First-principles data

PET-OMAD-S (machine-learned potential) predicts that tetragonal GaInZnTe₄ in I4̄, #82 has a polycrystalline shear modulus in the Voigt-Reuss-Hill approximation of 18.42 GPa, a modulus of elasticity (Hill average) of 46.11 GPa, a second-order elastic constant C11 of 46.70 GPa, a second-order elastic constant C12 of 24.04 GPa, a second-order elastic constant C13 of 22.77 GPa and a second-order elastic constant C33 of 46.07 GPa.
MACE-MPA-0 (machine-learned potential) predicts that monoclinic PtPdSr₂H₈ in C2/m, #12 has a polycrystalline shear modulus in the Voigt-Reuss-Hill approximation of 19.96 GPa, a modulus of elasticity (Hill average) of 51.24 GPa, a maximum zone-centre phonon frequency ω_max of the modelled cell of 2104 cm⁻¹, a ΔE_mix vs. Immm SrPtH₄ and Immm SrPdH₄ of -0.497 meV/atom, a Hill-averaged Poisson ratio of 0.284 and a longitudinal wave velocity of the polycrystalline aggregate of 3.532 km/s.
DFT-PBEsol predicts that rhombohedral SrBaNBr in R3m, #160 has a polycrystalline shear modulus in the Voigt-Reuss-Hill approximation of 24.27 GPa, a modulus of elasticity (Hill average) of 61.87 GPa, a second-order elastic constant C11 of 76.43 GPa, a second-order elastic constant C12 of 34.13 GPa and a second-order elastic constant C13 of 24.62 GPa.
DFT-PBEsol gives tetragonal AuAsO₄ in I4̄, #82 a polycrystalline shear modulus in the Voigt-Reuss-Hill approximation of 32.11 GPa, a modulus of elasticity (Hill average) of 79.71 GPa, a second-order elastic constant C11 of 172.8 GPa, a second-order elastic constant C12 of -32.94 GPa and a second-order elastic constant C13 of 37.71 GPa.
SevenNet-l3i5 (machine-learned potential) predicts that tetragonal CoMoNb₂ in P4/mmm, #123 has a polycrystalline shear modulus in the Voigt-Reuss-Hill approximation of 23.97 GPa, a modulus of elasticity (Hill average) of 69.21 GPa, a second-order elastic constant C11 of 230.6 GPa, a second-order elastic constant C12 of 201.8 GPa, a second-order elastic constant C13 of 186.4 GPa and a second-order elastic constant C33 of 233.5 GPa.
PET-MAD-S 1.6 (machine-learned potential) gives cubic Pb₃BaF₈ in Pm3̄m, #221 a polycrystalline shear modulus in the Voigt-Reuss-Hill approximation of 25.29 GPa, a modulus of elasticity (Hill average) of 67.89 GPa, a second-order elastic constant C11 of 107.0 GPa, a second-order elastic constant C12 of 54.21 GPa, a second-order elastic constant C44 of 24.58 GPa and a maximum zone-centre phonon frequency ω_max of the modelled cell of 321.0 cm⁻¹.
SevenNet-0+D3(BJ) (machine-learned potential) predicts that rhombohedral AgCaSeCl in R3̄m, #166 has a polycrystalline shear modulus in the Voigt-Reuss-Hill approximation of 15.23 GPa, a modulus of elasticity (Hill average) of 40.52 GPa, a second-order elastic constant C11 of 67.08 GPa, a second-order elastic constant C12 of 38.15 GPa, a second-order elastic constant C13 of 33.00 GPa and a second-order elastic constant C33 of 38.45 GPa.
PET-OMat-S (machine-learned potential) gives trigonal VTaSiC₃ in P3m1, #156 a polycrystalline shear modulus in the Voigt-Reuss-Hill approximation of 65.89 GPa, a modulus of elasticity (Hill average) of 177.6 GPa, a second-order elastic constant C11 of 323.8 GPa, a second-order elastic constant C12 of 128.6 GPa, a second-order elastic constant C13 of 129.7 GPa and a second-order elastic constant C33 of 329.3 GPa.
MACE-MPA-0 (machine-learned potential) gives monoclinic AlZnNi₃La in P2/m, #10 a polycrystalline shear modulus in the Voigt-Reuss-Hill approximation of 46.76 GPa, a modulus of elasticity (Hill average) of 121.7 GPa, a Hill-averaged Poisson ratio of 0.302, a longitudinal wave velocity of the polycrystalline aggregate of 4.802 km/s, a transverse elastic wave velocity in the polycrystal of 2.558 km/s and a Debye temperature derived from elastic moduli of 339.2 K.
DFT-PBEsol predicts that monoclinic ordered MgSnSe₁.₅Te₀.₅ in Cm, #8 has a polycrystalline shear modulus in the Voigt-Reuss-Hill approximation of 27.04 GPa, a modulus of elasticity (Hill average) of 69.17 GPa, a Hill-averaged Poisson ratio of 0.279, a longitudinal wave velocity of the polycrystalline aggregate of 4.025 km/s and a transverse elastic wave velocity in the polycrystal of 2.229 km/s.
HISS gives Mo3WO8 in Pm-3m a polycrystalline shear modulus in the Voigt-Reuss-Hill approximation of 193.4 GPa, a modulus of elasticity (Hill average) of 485.8 GPa, a max. atomic spin moment m_s of 1.443 μB, a Hill-averaged Poisson ratio of 0.256, a longitudinal wave velocity of the polycrystalline aggregate of 8.316 km/s and a transverse elastic wave velocity in the polycrystal of 4.765 km/s.
DFT (LDA) gives TiSiO4 in F-43m a polycrystalline shear modulus in the Voigt-Reuss-Hill approximation of 25.68 GPa, a modulus of elasticity (Hill average) of 71.97 GPa, a second-order elastic constant C11 of 144.6 GPa, a second-order elastic constant C12 of 110.4 GPa and a second-order elastic constant C44 of 33.77 GPa.